r²SCAN+rVV10 gives the reaction OH(surface) + HF(g) → F(surface) + H2O(g) on rearranged configuration of the OH-covered amorphous SiO2 surface after exchange of 4.1 OH groups per nm² for F (1.45 nm² cell) (remark: not checked against measurements; a rebuilt layer, which a real surface needn't reach; one patch of a glass that a learned potential made) a ΔEr averaged over coverage from 0 to this value of -0.34 eV and an incremental reaction energy, averaged from 2.8 per nm² up to this coverage of -0.30 eV.
r²SCAN+rVV10 gives the reaction O(surface) + 1/2 S2(g) → S(surface) + 1/2 O2(g) on initially clean m-ZrO2(-111) with substitutional S_O at an areal density of 3.0 nm⁻² (1.33 nm² cell) (remark: not checked against measurements) a ΔEr averaged over coverage from 0 to this value of 1.50 eV.
HSE06//r²SCAN+rVV10 predicts that the reaction O(surface) + 2 HCl(g) → 2 Cl(surface) + H2O(g) on initially bare monoclinic HfO2 (-111) surface after exchanging 1.5 O nm⁻² for 2 Cl apiece (1.31 nm² cell) (remark: not checked against measurements) has a ΔEr averaged over coverage from 0 to this value of -1.94 eV and an incremental reaction energy, averaged from 0.8 per nm² up to this coverage of -1.85 eV.
r²SCAN+rVV10 predicts that the reaction Cl(surface) + HF(g) → F(surface) + HCl(g) on Si(111), with one Cl on each top Si atom, after replacing 5.2 Cl per nm² by F (1.15 nm² cell) (remark: this method missed its lab check on metals) has a ΔEr averaged over coverage from 0 to this value of -0.17 eV and an incremental reaction energy, averaged from 2.6 per nm² up to this coverage of -0.17 eV.
RPBE//r²SCAN+rVV10 gives the reaction NH2(surface) + HBr(g) → Br(surface) + NH3(g) on AlN(0001) with a mixed termination of 75% Al–NH2 and 25% Al–NH3, after Br replaces 3.0 × 10¹⁴ NH2 per cm² (1.00 nm² cell) (remark: not checked against measurements; a rebuilt layer, which a real surface needn't reach; the polar slab has an unscreened field) a ΔEr averaged over coverage from 0 to this value of -0.97 eV and an incremental reaction energy, averaged from 1.0 per nm² up to this coverage of -1.06 eV.
rev-vdW-DF2//r²SCAN+rVV10 predicts that the reaction HF(g) → F(surface) + 1/2 H2(g) on initially bare CoSi2(111), ending in a Si-Co-Si trilayer, after adsorbing 24.6 F per nm² (1.10 nm² cell) (remark: not checked against measurements; a rebuilt layer, which a real surface needn't reach) has a ΔEr averaged over coverage from 0 to this value of -1.12 eV.
r²SCAN+rVV10 predicts that the reaction HF(g) → F(surface) + 1/2 H2(g) on clean Cu(111) surface after uptake of 27.3 F atoms/nm² (0.66 nm² cell) (remark: this method missed its lab check; a rebuilt layer, which a real surface needn't reach) has a ΔEr averaged over coverage from 0 to this value of -0.02 eV.
rev-vdW-DF2//r²SCAN+rVV10 predicts that the reaction 2 N(surface) + 3/2 O2(g) → 3 O(surface) + N2(g) on rearranged form of bare β-Si3N4(0001), after replacing 2 N by 3 O at 4.0 places per nm² (1.50 nm² cell) (remark: not checked against measurements; a rebuilt layer, which a real surface needn't reach; its edge-sharing tetrahedra may be unusually reactive) has a ΔEr averaged over coverage from 0 to this value of -10.69 eV.
r²SCAN+rVV10 predicts that the reaction O(surface) + F2(g) → 2 F(surface) + 1/2 O2(g) on fluorine-modified α-Al2O3(0001) (7.3 O/nm² of the bare surface replaced, each by 2 F) (1.37 nm² cell) (remark: not checked against measurements; a rebuilt layer, which a real surface needn't reach) has a ΔEr averaged over coverage from 0 to this value of -5.51 eV.
RPBE//r²SCAN+rVV10 gives the reaction O(g) → O(surface) on clean W(110) surface after uptake of 4.7 O atoms/nm² (0.85 nm² cell) (remark: r2SCAN+rVV10 missed its lab check) a ΔEr averaged over coverage from 0 to this value of -6.74 eV.
r²SCAN+rVV10 gives the reaction H(g) → H(surface) on initially bare Al(111), after adsorbing 21.8 H per nm² (0.83 nm² cell) (remark: this method missed its lab check; a rebuilt layer, which a real surface needn't reach) a ΔEr averaged over coverage from 0 to this value of -2.28 eV.
r²SCAN+rVV10 predicts that the reaction N(surface) + H2O(g) + 1/2 H2(g) → O(surface) + NH3(g) on initially clean TiN(100) after O-for-N substitution at 2.8 nm⁻² (0.71 nm² cell) (remark: not checked against measurements) has a ΔEr averaged over coverage from 0 to this value of -0.52 eV and an incremental reaction energy, averaged from 1.4 per nm² up to this coverage of -0.46 eV.
RPBE//r²SCAN+rVV10 predicts that the reaction O(surface) + H2S(g) → S(surface) + H2O(g) on initially bare anatase TiO2(101), after replacing 0.9 O per nm² by S (1.16 nm² cell) (remark: not checked against measurements) has a ΔEr averaged over coverage from 0 to this value of 0.37 eV.
rev-vdW-DF2//r²SCAN+rVV10 predicts that the reaction O(surface) + F2(g) → 2 F(surface) + 1/2 O2(g) on rearranged form of fluorinated wurtzite ZnO(10-10), with F, after replacing 2.2 O per nm² by 2 F each (1.34 nm² cell) (remark: not checked against measurements; a rebuilt layer, which a real surface needn't reach) has a ΔEr averaged over coverage from 0 to this value of -4.18 eV.
rev-vdW-DF2//r²SCAN+rVV10 predicts that the reaction N(g) → N(surface) on clean Mo(100) surface after uptake of 15.2 N atoms/nm² (0.79 nm² cell) (remark: r2SCAN+rVV10 missed its lab check; a rebuilt layer, which a real surface needn't reach; r2SCAN+rVV10's magnetism here may be an artefact) has a ΔEr averaged over coverage from 0 to this value of -6.66 eV.
RPBE//r²SCAN+rVV10 gives the reaction HF(g) → F(surface) + 1/2 H2(g) on clean GaN(10-10) surface after uptake of 18.3 F atoms/nm² (0.99 nm² cell) (remark: not checked against measurements; a rebuilt layer, which a real surface needn't reach) a ΔEr averaged over coverage from 0 to this value of -0.14 eV.
r²SCAN+rVV10 predicts that the reaction O(surface) + Cl2(g) → 2 Cl(surface) + 1/2 O2(g) on rearranged bare (010) surface of β-Ga2O3 after chlorine replaces 0.7 oxygen atoms per square nanometer in a ratio of 2 Cl to one O (1.37 nm² cell) (remark: not checked against measurements; a rebuilt layer, which a real surface needn't reach) has a ΔEr averaged over coverage from 0 to this value of -2.46 eV.
RPBE//r²SCAN+rVV10 gives the reaction 1/2 F2(g) → F(surface) on F-decorated MoS2 single layer, 11.5 F adatoms per nm² (1.40 nm² cell) (remark: not checked against measurements; a rebuilt layer, which a real surface needn't reach; its electronic state is in doubt) a ΔEr averaged over coverage from 0 to this value of -1.73 eV and an incremental reaction energy, averaged from 5.7 per nm² up to this coverage of -1.80 eV.
HSE06//r²SCAN+rVV10 predicts that the reaction Cl(g) → Cl(surface) on clean InP(110) surface after uptake of 10.9 Cl atoms/nm² (1.47 nm² cell) (remark: r2SCAN+rVV10 missed its lab check on metals; a rebuilt layer, which a real surface needn't reach) has a ΔEr averaged over coverage from 0 to this value of -2.77 eV.
r²SCAN+rVV10 gives the reaction HCl(g) → Cl(surface) + 1/2 H2(g) on clean NiAl(110) surface after uptake of 13.0 Cl atoms/nm² (0.92 nm² cell) (remark: this method missed its lab check; a rebuilt layer, which a real surface needn't reach) a ΔEr averaged over coverage from 0 to this value of -1.10 eV.
HSE06//r²SCAN+rVV10 predicts that the reaction O(g) → O(surface) on Si0.5Ge0.5(100)-(2×1), with one Cl on each dimer atom, after adsorbing 3.3 O per nm² (1.23 nm² cell) (remark: r2SCAN+rVV10 missed its lab check on metals; a rebuilt layer, which a real surface needn't reach; one random arrangement of the alloy) has a ΔEr averaged over coverage from 0 to this value of -6.33 eV.
rev-vdW-DF2//r²SCAN+rVV10 gives the reaction HF(g) → F(surface) + 1/2 H2(g) on initially bare Ru(0001), after adsorbing 7.9 F per nm² (0.76 nm² cell) (remark: r2SCAN+rVV10 missed its lab check) a ΔEr averaged over coverage from 0 to this value of -0.32 eV.
rev-vdW-DF2//r²SCAN+rVV10 predicts that the reaction HCl(g) → Cl(surface) + 1/2 H2(g) on clean RuAl(110) surface after uptake of 1.0 Cl atoms/nm² (1.00 nm² cell) (remark: r2SCAN+rVV10 missed its lab check; r2SCAN+rVV10's magnetism here may be an artefact) has a ΔEr averaged over coverage from 0 to this value of -1.41 eV.
HSE06//r²SCAN+rVV10 predicts that the reaction 1/2 Cl2(g) → Cl(surface) on bare buckled-dimer Ge(100), p(2×2) cell, following chlorine adsorption to 12.5 × 10¹⁴ cm⁻² (1.28 nm² cell) (remark: r2SCAN+rVV10 missed its lab check on metals; a rebuilt layer, which a real surface needn't reach) has a ΔEr averaged over coverage from 0 to this value of -1.58 eV and an incremental reaction energy, averaged from 9.4 per nm² up to this coverage of -1.29 eV.
r²SCAN+rVV10 gives the reaction HI(g) → I(surface) + 1/2 H2(g) on clean Pt(111) surface after uptake of 1.2 I atoms/nm² (0.80 nm² cell) (remark: this method missed its lab check; r2SCAN+rVV10's magnetism here may be an artefact) a ΔEr averaged over coverage from 0 to this value of -2.02 eV.